DFT results

RPBE-D3//r2SCAN+rVV10 gives CF2 adsorbed on bare amorphous InGaZnO4 (coverage 0.86 per nm², intact) (remark: not checked against measurements; one small patch, and a learned potential made the glass; at best metastable, as a reacted form is lower in r2SCAN+rVV10; a bond of the surface opens) an electronic adsorption energy ΔE_ads, exothermic negative of -2.54 eV.
a mean-field microkinetic model on RPBE//rev-vdW-DF2 (worse than guessing on published processes) gives NiSi2-on-NiSi2(111) thermal ALD (Si-terminated starting surface, NiCl2 pulse, then Si2Cl6 pulse, then H2 pulse) (doses: 10 Pa for 2 s then 100 Pa for 10 s then 100 Pa for 10 s, with 5 s purges) (remark: this model missed its lab check; growth from the precursor alone may be false; some by-products' volatility is assumed; saturation is unsure, as dense layers rebuild the surface; no growth of NiSi2; that may be false, as this functional puts deposition too far uphill; not yet steady) a net Ni gain per ALD cycle at a substrate temperature of 200 °C of 0.00 atoms/nm² and a net Si gain per ALD cycle at a substrate temperature of 200 °C of 0.00 atoms/nm².
LAK on r2SCAN geometries predicts that a Ga atom (neighbours O at 1.87, 1.87 and 1.87 Å; nearest metal Ga at 2.90 Å; 1.61 Å from the defect) with the most spin in its sphere at an O vacancy (charge +1; the missing O was bonded to 2 Ga and 1 Zn; nearest metals Ga at 1.6 Å, Ga at 2.0 Å, Zn at 2.3 Å, Zn at 3.5 Å and Ga at 3.6 Å) in amorphous In-Ga-Zn oxide (In:Ga:Zn = 1:1:2) (remark: not checked against measurements; a learned potential made the glass; the isotropic part lacks core polarization; this form is never the stable one in HSE06) has an A_iso(⁶⁹Ga) of 1837 MHz, a principal ⁶⁹Ga hyperfine coupling constant of smallest magnitude of 1763 MHz, a ⁶⁹Ga hyperfine principal value (intermediate in magnitude) of 1764 MHz and a gallium-69 principal hyperfine parameter A of largest magnitude of 1982 MHz.
PBE0-D3(BJ)//ωB97X-D3(BJ) gives the gas-phase dissociation AsEt → As + C2H5 (remark: not checked against measurements) a bond dissociation energy at 0 K of 2.27 eV.
r2SCAN+rVV10 on rev-vdW-DF2 geometries predicts that an ordered monolayer of the thiol C6H6S (R-SH → RS* + ½ H2, R = phenyl) on bare Cu(111) (5.21 molecules per nm², 2 per cell) (remark: not checked against measurements; without the metal adatoms that real thiolates bind) has an energy change per molecule on reaction of the gas with the uncoated surface (negative if energy is released) of -1.39 eV.
ωB97M-V//ωB97X-D3(BJ) predicts that the gas-phase dissociation SnOI⁻ → SnI⁻ + O (remark: not checked against measurements) has a dissociation energy D_0 of 5.15 eV.
scalar-relativistic MP2 gives an isolated Sc⁰–Cr⁰ atom pair (lowest electronic state found, relative to the separated-atom limit) (remark: not checked against measurements; less sure, as one determinant describes the pair poorly) a two-body interaction energy at 1.6 Å separation of 0.879 eV.
r2SCAN+rVV10 predicts that a free-standing (111) film of 5 cation layers cut from polar orthorhombic (Pca21) Hf0.5Zr0.5O2 (polar axis c, Hf and Zr in alternate planes, with 2 × (O replaced by 2 F) on each face per 45 Å² cell) (remark: not checked against measurements) has a mean M–(μ_2-F) bond distance on the face with positive bound charge of 2.22 Å, a mean Bader charge qB of μ_2-F at the surface on the positive side of the polarization of -0.77 e, a mean M–(μ_3-F) bond distance on the face with positive bound charge of 2.34 Å, a mean Bader charge qB of μ_3-F at the surface on the positive side of the polarization of -0.79 e, a mean M–(μ_3-O) bond distance on the face with positive bound charge of 2.12 Å and a mean Bader charge qB of μ_3-O at the surface on the positive side of the polarization of -1.30 e.
ωB97M-V//ωB97X-D3(BJ) gives gaseous Ir(OMe)2⁻ (anion of: dimethoxoiridium) a ground-state multiplicity of 3.
RPBE//r2SCAN+rVV10 gives the reaction O-GaMe2* + N2O → O-GaMe(OMe)* + N2 (oxidant's insertion; following O-H* + GaMe3 → O-GaMe2* + CH4; the grafted Ga is bonded to one O and one OH of the surface) on hydroxyl-covered β-Ga2O3(010) surface bearing 5.8 terminal and 5.8 bridging OH groups nm⁻² (A = 1.37 nm² per surface cell) (remark: not checked against measurements) an energy barrier measured from the adsorbed state of 2.02 eV, a ΔE‡ measured from the infinitely separated reactants of 2.34 eV, a reverse activation energy from the adsorbed products of 4.58 eV and an overall energy barrier including desorption (largest rise from any state to a later one) of 2.34 eV.
optB88-vdW//r2SCAN+rVV10 predicts that the reaction AlMe2(OiPr) → AlC4H10O* + CH3* (AlMe2(OiPr) = isopropoxodimethylaluminium) at a full inhibitor layer of acetylacetone (enol) (bound by Hacac → C5H7O2* + ½ H2; 2.7 per nm²) on clean W(110) surface (A = 1.48 nm² per cell) (remark: not checked against measurements; from a constrained structure, not a true saddle) has a transition-state level, with the zero of energy at the separated reactants of 1.18 eV, a reaction barrier from the adsorbed state of 1.88 eV and an increase in TS energy caused by the inhibitor, relative to the uninhibited surface, each at its best site of 3.72 eV.
ωB97M-V//PBE0-D3(BJ) gives the gas-phase reaction RuI → Ru + I (remark: not checked against measurements; spin-orbit coupling is treated only roughly) a bond strength as the dissociation enthalpy at T = 298 K of 262.8 kJ mol⁻¹, a ΔG (298 K, 1 bar) of 234 kJ mol⁻¹, a ΔG (500 K, 1 bar) of 214 kJ mol⁻¹ and a ΔG (700 K, 1 bar) of 194 kJ mol⁻¹.